Simulation summary

With MACE-MPA-0 (machine-learned potential), we obtain for LiAgB2O4 (space group I-4) a lowest optical phonon frequency at Γ (imaginary shown as negative) of 130.2 cm^-1.